Simulation summary

When a Ga dangling bond with two As and one O back-bond near the Al₂O₃/Ga-terminated GaAs(001) interface (0.8 Å into the GaAs from interface 1, the upper cation-terminated (001) face of GaAs against Al2O3, total charge +1, reaction: Ga-H → bare Ga + H in a nearby bond) is calculated with r²SCAN (remark: one path at one site in one model; the bonds that change differ from those named; the products have a lower arrangement; only H's modes are counted, with one too many at the saddle; not checked against measurements), the ZPE correction to the forward barrier (H) is -0.001 eV, the zero-point energy correction to the forward activation energy, with deuterium is -0.001 eV, the ΔZPE of the reverse barrier with hydrogen is -0.009 eV, the zero-point correction to the reverse barrier with deuterium is -0.007 eV, the reaction-energy shift from zero-point motion for ¹H is 0.008 eV and the ZPE(final state) − ZPE(initial state), D isotope is 0.006 eV.
When an As dangling bond (backed by one Al, one Ga and one In) near the interface of Al2O3 on As-terminated In0.5Ga0.5As(001) (1.1 Å into the In0.5Ga0.5As from interface 1, the upper As-terminated (001) face of In0.5Ga0.5As against Al2O3, total charge 0, reaction: As• + H2 → As-H + H) is calculated with r²SCAN (remark: one path at one site in one model; the released atom ends up bonded, not free; only H's modes are counted, with one too many at the saddle; not checked against measurements), the ZPE correction to the forward barrier (H) is -0.142 eV, the zero-point energy correction to the forward activation energy, with deuterium is -0.101 eV, the ΔZPE of the reverse barrier with hydrogen is -0.132 eV, the zero-point correction to the reverse barrier with deuterium is -0.093 eV, the reaction-energy shift from zero-point motion for ¹H is -0.011 eV and the ZPE(final state) − ZPE(initial state), D isotope is -0.007 eV.
When an N DB with two Si back bonds and one Ga back bond near the Si₃N₄/GaN interfaces on the polar faces (1.5 Å into the amorphous Si3N4 from interface 1, the Ga face, (0001), of GaN against Si3N4, total charge 0, reaction: N-H → bare N + H on a nearby anion) is calculated with r²SCAN (remark: one path at one site in one model; only H's modes are counted; not checked against measurements), the ZPE correction to the forward barrier (H) is -0.145 eV, the zero-point energy correction to the forward activation energy, with deuterium is -0.103 eV, the ΔZPE of the reverse barrier with hydrogen is -0.136 eV, the zero-point correction to the reverse barrier with deuterium is -0.096 eV, the reaction-energy shift from zero-point motion for ¹H is -0.009 eV and the ZPE(final state) − ZPE(initial state), D isotope is -0.006 eV.
When a near-interface N dangling bond back-bonded to three Ga for SiO₂ on polar GaN faces (1.0 Å into the GaN from interface 2, the N face, (000-1), of GaN against SiO2, total charge 0, reaction: N• + H2 → N-H + H) is calculated with r²SCAN (remark: one path at one site in one model; the reactants have a lower arrangement; the products have a lower arrangement; only H's modes are counted; not checked against measurements), the ZPE correction to the forward barrier (H) is -0.090 eV, the zero-point energy correction to the forward activation energy, with deuterium is -0.064 eV, the ΔZPE of the reverse barrier with hydrogen is -0.057 eV, the zero-point correction to the reverse barrier with deuterium is -0.040 eV, the reaction-energy shift from zero-point motion for ¹H is -0.033 eV and the ZPE(final state) − ZPE(initial state), D isotope is -0.023 eV.
When a near-interface Si dangling bond with three C back-bonds at SiO₂ on both polar faces of 4H-SiC, in model 3 (0.6 Å into the 4H-SiC from interface 1, the Si face, (0001), of 4H-SiC against SiO2, total charge +1, reaction: Si-H + H on an anion → bare Si + H2) is calculated with r²SCAN (remark: one path at one site in one model; the reactants have a lower arrangement; only H's modes are counted; the same calculation in HSE06 missed its lab check), the ZPE correction to the forward barrier (H) is -0.168 eV, the zero-point energy correction to the forward activation energy, with deuterium is -0.119 eV, the ΔZPE of the reverse barrier with hydrogen is 0.004 eV, the zero-point correction to the reverse barrier with deuterium is 0.003 eV, the reaction-energy shift from zero-point motion for ¹H is -0.172 eV and the ZPE(final state) − ZPE(initial state), D isotope is -0.122 eV.
We ran r²SCAN on a Si dangling bond (backed by three Si) near the interface of Si2N2O on Si(001) (1.0 Å into the Si from interface 2, total charge -1, reaction: Si-H + H in a bond of the channel → bare Si + H2) (remark: one path at one site in one model; the bonds that change differ from those named; the products have a lower arrangement; only H's modes are counted, with one too many at the saddle; the same calculation in HSE06 missed its lab check) and found that its ZPE correction to the forward barrier (H) is -0.021 eV, its zero-point energy correction to the forward activation energy, with deuterium is -0.015 eV, its ΔZPE of the reverse barrier with hydrogen is -0.026 eV, its zero-point correction to the reverse barrier with deuterium is -0.018 eV, its reaction-energy shift from zero-point motion for ¹H is 0.005 eV and its ZPE(final state) − ZPE(initial state), D isotope is 0.004 eV.
When oxygen vacancy near the a-HfO₂/a-InGa₃Zn₂O₈ interface (2.5 Å into the amorphous InGa3Zn2O8 from interface 1, total charge +2, reaction: H in the O vacancy + H on a nearby anion → the vacancy + H2) is calculated with r²SCAN (remark: one path at one site in one model; only H's modes are counted; not checked against measurements), the ZPE correction to the forward barrier (H) is -0.120 eV, the zero-point energy correction to the forward activation energy, with deuterium is -0.085 eV, the ΔZPE of the reverse barrier with hydrogen is -0.035 eV, the zero-point correction to the reverse barrier with deuterium is -0.025 eV, the reaction-energy shift from zero-point motion for ¹H is -0.085 eV and the ZPE(final state) − ZPE(initial state), D isotope is -0.060 eV.
We ran r²SCAN on V_O defect in the interface region of Si₄O₅N₂ on Si(001) (1.9 Å into the amorphous Si4O5N2 from interface 1, total charge 0, reaction: Si-Si + H2 → Si-H + H-Si) (remark: one path at one site in one model; only H's modes are counted; not checked against measurements) and found that its ZPE correction to the forward barrier (H) is -0.029 eV, its zero-point energy correction to the forward activation energy, with deuterium is -0.021 eV, its ΔZPE of the reverse barrier with hydrogen is -0.115 eV, its zero-point correction to the reverse barrier with deuterium is -0.081 eV, its reaction-energy shift from zero-point motion for ¹H is 0.086 eV and its ZPE(final state) − ZPE(initial state), D isotope is 0.061 eV.